First-principles data

Compound & System & Functional & Remark & Reactive adsorption energy from the gas (negative if exothermic) [eV] \\
\hline
WF$_6$ on dried a-SiO$_2$, free OH density 1.4 × 10¹⁴ cm⁻², with strained, exposed Si & coverage 0.69 per nm², reacted: split into WF5 (on O) and F (on Si), 1 W-F bond opened & rev-vdW-DF2//r2SCAN+rVV10 & the same calculation in r2SCAN+rVV10 missed its lab check; one small patch, and a learned potential made the glass; the surface is metastable, as it has a lower form; other products may be lower & -3.15 \\